Simulation summary

AlN with dual cation substitution by Be (12.5%) and Ti (12.5%) in the layered-hexagonal (h-BN-type) phase, layers held planar, fully relaxed, single Al36Be6Ti6N48 SQS by r2SCAN+rVV10 (remark: not checked against measurements) → energy relative to the wurtzite phase 146.7 meV per formula unit
zinc blende BeO doped with 8.33% Mg on the cation sites, fully relaxed, single Be44Mg4O48 SQS by r²SCAN (remark: not checked against measurements) → energy relative to the wurtzite phase 22.5 meV per formula unit
zb-AlN:Ga,Lu with Ga on 16.7% and Lu on 16.7% of cation sites, fully relaxed, single Al32Ga8Lu8N48 SQS by r2SCAN+rVV10 (remark: not checked against measurements) → energy relative to the wurtzite phase 52.6 meV per formula unit
NaCl-type AlN with 16.7% Ga and 16.7% Y substitution on the cation sublattice, fully relaxed, single Al32Ga8Y8N48 SQS by r²SCAN (remark: the same calculation in r2SCAN+rVV10 missed its lab check) → energy relative to the wurtzite phase 437.7 meV per formula unit
rock salt Zn0.67Mg0.33O with Ge on 4.17% of the cation sites and compensating vacancies on 4.17% of the cation sites, stress-free, one quasi-random Zn28Mg16Ge2O48 cell by r²SCAN (remark: the same calculation in r2SCAN+rVV10 missed its lab check) → energy relative to the wurtzite phase 4.2 meV per formula unit
zinc blende AlN with Be on 25% of the cation sites and Ge on 25% of the cation sites, stress-free, one quasi-random Al24Be12Ge12N48 cell by GGA-PBEsol (remark: not checked against measurements) → energy relative to the wurtzite phase 14.8 meV per formula unit
B3-type ZnO:Si with cation-site occupancies of 2.08% Si and 2.08% compensating vacancies, fully relaxed, single Zn46SiO48 SQS by HSE06 on r2SCAN+rVV10 geometries (remark: not checked against measurements) → energy relative to the wurtzite phase 25.1 meV per formula unit
GaN with dual cation substitution by Be (12.5%) and Ti (12.5%) in the layered-hexagonal (h-BN-type) phase, layers held planar, fully relaxed, single Ga36Be6Ti6N48 SQS by r2SCAN+rVV10 (remark: not checked against measurements) → energy relative to the wurtzite phase 337.6 meV per formula unit
zinc blende ZnS, σ = 0 by r²SCAN (remark: not checked against measurements) → energy relative to the wurtzite phase -5.3 meV per formula unit
Cr-doped rocksalt GaN with 8.33% of the cation sites substituted, fully relaxed, single Ga44Cr4N48 SQS by HSE06 on r2SCAN+rVV10 geometries (remark: the same calculation in r2SCAN+rVV10 missed its lab check; an electronic state is unsure) → energy relative to the wurtzite phase 739.0 meV per formula unit
zb-AlN:Li,Ta with Li on 4.17% and Ta on 4.17% of cation sites, fully relaxed, single Al44Li2Ta2N48 SQS by r²SCAN (remark: not checked against measurements) → energy relative to the wurtzite phase 88.5 meV per formula unit
NaCl-type AlN with 8.33% Li and 8.33% Ta substitution on the cation sublattice, fully relaxed, single Al40Li4Ta4N48 SQS by GGA-PBEsol (remark: the same calculation in r2SCAN+rVV10 missed its lab check) → energy relative to the wurtzite phase 21.3 meV per formula unit